DFT (r2SCAN) run on Mg₂Ca₂As₃ in C2/m, No. 12 finished: slope of E_g versus pressure = 8.6 meV/GPa, theoretical band gap volume deformation potential = -0.44 eV, theoretical a_V (lowest direct gap) = -0.63 eV, modulus of hydrostatic compression = 51.5 GPa
DFT (r2SCAN) run on tetragonal YbLiF₄ finished: slope of E_g versus pressure = 1.8 meV/GPa, theoretical band gap volume deformation potential = -0.16 eV, theoretical a_V (lowest direct gap) = -0.16 eV, relative change in magnetic moment per unit volumetric strain, (dM/M)/(dV/V) = 0.00, modulus of hydrostatic compression = 90.7 GPa
DFT (r2SCAN) run on GaBaAsO in P6₃mc, No. 186 finished: slope of E_g versus pressure = 67.0 meV/GPa, theoretical band gap volume deformation potential = -3.89 eV, theoretical a_V (lowest direct gap) = -3.89 eV, modulus of hydrostatic compression = 58.0 GPa
r²SCAN+rVV10 run on PdCs₂Cl₄ in P4/mmm, No. 123 finished: slope of E_g versus pressure = -34.1 meV/GPa, theoretical band gap volume deformation potential = 0.44 eV, theoretical a_V (lowest direct gap) = 0.44 eV, modulus of hydrostatic compression = 12.8 GPa
r²SCAN+U run on W₂CrNaO₈ in P2/c, No. 13 finished: slope of E_g versus pressure = -3.4 meV/GPa, theoretical band gap volume deformation potential = 0.34 eV, theoretical a_V (lowest direct gap) = -0.07 eV, relative change in magnetic moment per unit volumetric strain, (dM/M)/(dV/V) = 0.11, modulus of hydrostatic compression = 102 GPa
DFT (r2SCAN) run on Rh₂CaO₄ in Fd3̄m, No. 227 finished: slope of E_g versus pressure = 8.7 meV/GPa, theoretical band gap volume deformation potential = -1.53 eV, theoretical a_V (lowest direct gap) = -1.85 eV, modulus of hydrostatic compression = 175 GPa
r²SCAN+rVV10 run on CuAsTe₂ in Pnma, No. 62 finished: slope of E_g versus pressure = 55.1 meV/GPa, theoretical band gap volume deformation potential = -2.12 eV, theoretical a_V (lowest direct gap) = -2.05 eV, modulus of hydrostatic compression = 38.4 GPa
DFT (r2SCAN) run on LiH₃As₂O₇ in C2/m, No. 12 finished: slope of E_g versus pressure = 65.6 meV/GPa, theoretical band gap volume deformation potential = -2.76 eV, theoretical a_V (lowest direct gap) = -4.05 eV, modulus of hydrostatic compression = 42.1 GPa
r²SCAN+rVV10 run on C₁₃H₁₁NO₄ in P1̄, No. 2 finished: slope of E_g versus pressure = -85.3 meV/GPa, theoretical band gap volume deformation potential = 1.02 eV, theoretical a_V (lowest direct gap) = 1.02 eV, modulus of hydrostatic compression = 12.0 GPa
DFT (r2SCAN) run on GaNiSm₃S₇ in P6₃, No. 173 (remark: 4f levels left out; 4f moments left out) finished: slope of E_g versus pressure = -24.8 meV/GPa, theoretical band gap volume deformation potential = 1.62 eV, theoretical a_V (lowest direct gap) = 1.03 eV, relative change in magnetic moment per unit volumetric strain, (dM/M)/(dV/V) = 0.10, modulus of hydrostatic compression = 65.4 GPa
r²SCAN+rVV10 run on PtSeS in C2/m, No. 12 finished: slope of E_g versus pressure = -208 meV/GPa, theoretical band gap volume deformation potential = 6.56 eV, theoretical a_V (lowest direct gap) = 2.91 eV, modulus of hydrostatic compression = 31.5 GPa
r²SCAN+U+rVV10 run on CoCu₂F₈ in P1̄, No. 2 finished: slope of E_g versus pressure = -7.9 meV/GPa, theoretical band gap volume deformation potential = 0.32 eV, theoretical a_V (lowest direct gap) = 0.29 eV, relative change in magnetic moment per unit volumetric strain, (dM/M)/(dV/V) = 0.03, modulus of hydrostatic compression = 40.4 GPa
DFT (r2SCAN) run on Sr₂P₂O₇ in C2/m, No. 12 finished: slope of E_g versus pressure = 49.0 meV/GPa, theoretical band gap volume deformation potential = -4.00 eV, theoretical a_V (lowest direct gap) = -4.72 eV, modulus of hydrostatic compression = 81.6 GPa
DFT (r2SCAN) run on ZnCdSeS in R3m, No. 160 finished: slope of E_g versus pressure = 25.4 meV/GPa, theoretical band gap volume deformation potential = -1.52 eV, theoretical a_V (lowest direct gap) = -1.52 eV, modulus of hydrostatic compression = 59.8 GPa
r²SCAN+rVV10 run on C₂H₆O₂S in Cmcm, No. 63 finished: slope of E_g versus pressure = 99.9 meV/GPa, theoretical band gap volume deformation potential = -1.39 eV, theoretical a_V (lowest direct gap) = -1.39 eV, modulus of hydrostatic compression = 13.9 GPa
DFT (r2SCAN) run on PaK₂F₇ in C2/c, No. 15 finished: slope of E_g versus pressure = 1.3 meV/GPa, theoretical band gap volume deformation potential = -0.05 eV, theoretical a_V (lowest direct gap) = -0.07 eV, modulus of hydrostatic compression = 38.2 GPa
r²SCAN+U run on Fe₅Sr₆O₁₅ in P1, No. 1 finished: slope of E_g versus pressure = 3.2 meV/GPa, theoretical band gap volume deformation potential = -0.31 eV, theoretical a_V (lowest direct gap) = -0.11 eV, relative change in magnetic moment per unit volumetric strain, (dM/M)/(dV/V) = 0.22, modulus of hydrostatic compression = 95.8 GPa
DFT (r2SCAN) run on YBiO3 in C2/m finished: slope of E_g versus pressure = -42.0 meV/GPa, theoretical band gap volume deformation potential = 3.23 eV, modulus of hydrostatic compression = 76.9 GPa
DFT (r2SCAN) run on RhMgBa₂O₆ in Fm3̄m, No. 225 finished: slope of E_g versus pressure = 4.8 meV/GPa, theoretical band gap volume deformation potential = -0.62 eV, theoretical a_V (lowest direct gap) = -0.62 eV, relative change in magnetic moment per unit volumetric strain, (dM/M)/(dV/V) = 0.22, modulus of hydrostatic compression = 130 GPa
DFT (r2SCAN) run on Fe₃MnTe₄ in Cm, No. 8 finished: slope of E_g versus pressure = -69.3 meV/GPa, theoretical band gap volume deformation potential = 1.86 eV, theoretical a_V (lowest direct gap) = 1.90 eV, relative change in magnetic moment per unit volumetric strain, (dM/M)/(dV/V) = 0.26, modulus of hydrostatic compression = 26.8 GPa
DFT (r2SCAN) run on InScCu₂O₄ in P3̄m1, No. 164 finished: slope of E_g versus pressure = 24.3 meV/GPa, theoretical band gap volume deformation potential = -3.36 eV, theoretical a_V (lowest direct gap) = -4.33 eV, modulus of hydrostatic compression = 138 GPa
r²SCAN+rVV10 run on C₁₂H₁₉N₃O₂ in P1̄, No. 2 finished: slope of E_g versus pressure = -72.8 meV/GPa, theoretical band gap volume deformation potential = 0.80 eV, theoretical a_V (lowest direct gap) = 0.63 eV, modulus of hydrostatic compression = 11.1 GPa
r²SCAN+rVV10 run on SnNa₂Br₆ in P3̄1m, No. 162 finished: slope of E_g versus pressure = -254 meV/GPa, theoretical band gap volume deformation potential = 2.81 eV, theoretical a_V (lowest direct gap) = 2.81 eV, modulus of hydrostatic compression = 11.1 GPa
r²SCAN+U+rVV10 run on TiGeO₃ in R3̄, No. 148 finished: slope of E_g versus pressure = -76.1 meV/GPa, theoretical band gap volume deformation potential = 2.09 eV, theoretical a_V (lowest direct gap) = 1.79 eV, modulus of hydrostatic compression = 27.5 GPa
r²SCAN+U run on NiV₃P₆O₂₄ in P1, No. 1 finished: slope of E_g versus pressure = 44.5 meV/GPa, theoretical band gap volume deformation potential = -2.81 eV, theoretical a_V (lowest direct gap) = -2.77 eV, relative change in magnetic moment per unit volumetric strain, (dM/M)/(dV/V) = 2.15, modulus of hydrostatic compression = 63.0 GPa
DFT (r2SCAN) run on Ni₂FeCa₄C₅ in C2/m, No. 12 finished: slope of E_g versus pressure = 10.1 meV/GPa, theoretical band gap volume deformation potential = -0.81 eV, theoretical a_V (lowest direct gap) = -0.91 eV, relative change in magnetic moment per unit volumetric strain, (dM/M)/(dV/V) = 0.65, modulus of hydrostatic compression = 79.9 GPa
DFT (r2SCAN) run on PtBaF in R3̄m, No. 166 finished: slope of E_g versus pressure = 21.0 meV/GPa, theoretical band gap volume deformation potential = -1.57 eV, theoretical a_V (lowest direct gap) = -1.42 eV, modulus of hydrostatic compression = 74.5 GPa
r²SCAN+rVV10 run on AuSr₂As in Fm3̄m, No. 225 finished: slope of E_g versus pressure = -18.4 meV/GPa, theoretical band gap volume deformation potential = 0.91 eV, theoretical a_V (lowest direct gap) = -1.48 eV, modulus of hydrostatic compression = 49.2 GPa
r²SCAN+rVV10 run on C₈H₁₀BaN₄O₈ in P1̄, No. 2 finished: slope of E_g versus pressure = -35.7 meV/GPa, theoretical band gap volume deformation potential = 1.04 eV, theoretical a_V (lowest direct gap) = 1.04 eV, modulus of hydrostatic compression = 29.2 GPa
r²SCAN+U+rVV10 run on CoMoSeO6 in P21212 finished: slope of E_g versus pressure = -44.3 meV/GPa, theoretical band gap volume deformation potential = 2.51 eV, theoretical a_V (lowest direct gap) = 2.03 eV, relative change in magnetic moment per unit volumetric strain, (dM/M)/(dV/V) = 0.05, modulus of hydrostatic compression = 56.6 GPa
r²SCAN+U+rVV10 run on C₁₂H₂₀CoN₂O₁₂ in P1̄, No. 2 finished: slope of E_g versus pressure = -111 meV/GPa, theoretical band gap volume deformation potential = 2.11 eV, theoretical a_V (lowest direct gap) = 2.09 eV, relative change in magnetic moment per unit volumetric strain, (dM/M)/(dV/V) = -0.01, modulus of hydrostatic compression = 19.0 GPa
r²SCAN+U run on Ca3Co(SeO3)4 in I41/a finished: slope of E_g versus pressure = -59.2 meV/GPa, theoretical band gap volume deformation potential = 3.03 eV, theoretical a_V (lowest direct gap) = 3.35 eV, relative change in magnetic moment per unit volumetric strain, (dM/M)/(dV/V) = 0.00, modulus of hydrostatic compression = 51.3 GPa